TPSSh predicts that zinc-blende CdTe (F-43m) has a calculated band gap Eg of 1.46 eV. Experiment gives CdTe (F-43m) a band gap of 1.43 eV (zincblende, 298 K).

r²SCAN predicts that NbVPt2 (P4/mmm) has a cell volume per atom of 15.1 A^3/atom.

Stillinger-Weber (force field) predicts that Zn4S3Te (P3m1) has an elastic stiffness constant C44 of 25.87 GPa, a Voigt-Reuss-Hill Poisson ratio ν_VRH of 0.349, a polycrystalline P-wave velocity of 5.840 km/s, a transverse elastic wave velocity in the polycrystal of 2.812 km/s and a Debye temperature (elastic) of 334.8 K.

PBEsol predicts that GaAlP2 (R3m) has a lowest optical phonon frequency at Γ (imaginary shown as negative) of 68.92 1/cm.

r²SCAN gives TaRhNiMn (I-4m2) (remark: not the ground state) a density ρ of 11.88 g/cc, a mean nearest-neighbour (NN) spacing of 2.672 Å, an a of 3.902 Å, a cell length c of 7.300 Å and a ⟨d⟩ from the Mn site to its 12 NNs of 2.701 Å.

PBEsol gives MgZn3S4 (P-43m) (remark: doubtful: two programs disagree under PBEsol) a lowest optical phonon frequency at Γ (imaginary shown as negative) of 87.86 1/cm.

MACE-MPA-0 (machine-learned potential) predicts that NiAs-type NbS (-1% uniaxial strain along [1-100]) has a lowest optical phonon frequency at Γ (imaginary shown as negative) of 125.6 1/cm.

MACE-MPA-0 (machine-learned potential) gives InAl4PSb4 (R3m) an elastic stiffness constant C44 of 20.55 GPa, a Voigt-Reuss-Hill Poisson ratio ν_VRH of 0.308, an estimated Vickers hardness (empirical correlation) of 3.471 GPa, a polycrystalline P-wave velocity of 4.413 km/s, a transverse elastic wave velocity in the polycrystal of 2.324 km/s and a Debye temperature (elastic) of 252.1 K.

PBEsol gives Zr2As (I4/mmm) (at 4 GPa) a cell volume per atom of 18.6 A^3/atom.

HSE06 gives VB2 (R-3m) (-1.6% uniaxial strain along [0001]) (remark: without LO-TO splitting) a maximum zone-center phonon frequency (no LO-TO splitting) of 995 1/cm.

vdW-DF-cx gives Cs2GeCl5Br (I4mm) (+1.6% uniaxial strain along [110], other dimensions held) a calculated minimum direct energy gap of 1.964 eV.

MACE-MPA-0 (machine-learned potential) predicts that LiCa2BiO (P4/mmm) has a cell volume per atom of 20.7 A^3/atom.

HISS gives Ti4Si2CN (P-3m1) a calculated band gap Eg of 0.00 eV.

SevenNet-l3i5 (machine-learned potential) gives AgLiHgSiTe4 (I-4) a B0 of 30 GPa.

AM05 gives LuZr3 (P4/mmm) a cell volume per atom of 23.5 A^3/atom.

r2SCAN+D3(BJ)-ATM gives Cs5F4Cl (C2/m) an electron band mass of 0.42 m₀.